DFT results

orthorhombic Mg3S2Se [No. 71], (010) facet, 5.3 Å film / r2SCAN+D4 / ionization energy 5.49 eV
cubic KHgTlTe (potassium mercury thallium telluride) [No. 216] / PET-MAD-S 1.6 (machine-learned potential) (remark: without LO-TO splitting) / highest zone-center phonon 110 cm⁻¹
tetragonal BaZnGe3 (barium zinc germanide) [No. 107], (100) facet, 4.7 Å film / PET-OMat-S (machine-learned potential) / surface energy 0.44 J/m²
full-Heusler MnCo2Al / TM / density of states within about 0.4 eV of the Fermi level 0.658 states/eV per atom / spin polarisation near the Fermi level 63.58 % / largest spin moment on one atom 2.635 μB
triclinic RhCoNi2Ag2 intermetallic [No. 1] / r2SCAN (remark: doubtful: it relaxed to a cell whose proportions differ from the given one's by over 8%) / volume 13.6 Å³ per atom
tetragonal LaAu6Si2 (lanthanum gold silicide) [No. 123], substitutional In impurity at the Si site, 1 in 8 / r2SCAN / density of states within about 0.4 eV of the Fermi level 0.338 states/eV per atom
triclinic Sr7Ca3 intermetallic [No. 2], substitutional Y impurity at the Sr site (site 2 of 4), 1 in 21 / GAM (remark: doubtful: it includes the strain energy of another functional's geometry) / substitution energy 0.73 eV
hexagonal RuCo2Ni intermetallic [No. 187], substitutional In impurity at the Ru site, 1 in 9 / N12 / density of states within about 0.4 eV of the Fermi level 1.396 states/eV per atom / spin polarisation near the Fermi level -36.41 % / net spin moment of the cell 31.86 μB / largest spin moment on one atom 1.513 μB
rhombohedral YSc2Pd4Zn intermetallic [No. 166], (11-20) facet, 9.1 Å film / r2SCAN+SOC / density of states within about 0.2 eV of the Fermi level 0.594 states/eV per atom
rhombohedral Li4SrAs2 (lithium strontium arsenide) [No. 166] / SCAN / electron effective mass 0.41 electron masses
tetragonal Cr3Pd2 intermetallic [No. 139], (110) facet, 5.9 Å film / PBEsol (remark: doubtful) / magnetic moment 0.14 μB per atom
tetragonal Mg2CdHgTe4 (magnesium cadmium mercury telluride) [No. 82], neutral Mg self-interstitial, 32-atom cell / r2SCAN / largest shift of a host atom 2.725 Å
hexagonal Ti7Nb3Ga3Sb3 (titanium niobium gallium antimonide) [No. 189], substitutional Al impurity at the Sb site, 1 in 6 / HSE06 (remark: doubtful: it includes the strain energy of another functional's geometry) / substitution energy 0.40 eV
triclinic Zn4Sn3GeN8 [No. 1] / GAM (remark: doubtful: it includes the strain energy of another functional's geometry) / energy of mixing from ZnGeN2 and ZnSnN2 in the Pna21 structure 10.27 meV/atom
monoclinic TiTa2W4 intermetallic [No. 12] / PET-MAD-S 1.6 (machine-learned potential) / shear modulus (Hill average) 78.37 GPa / Young's modulus (Hill average) 205.3 GPa / Poisson's ratio (Hill average) 0.310 / longitudinal speed of sound in a polycrystal 4.169 km/s / transverse speed of sound in a polycrystal 2.189 km/s / elastic Debye temperature 285.6 K
RhPtGe [F-43m], Co substituting for Rh, 1 in 8 / r2SCAN+rVV10 / substitution energy 1.22 eV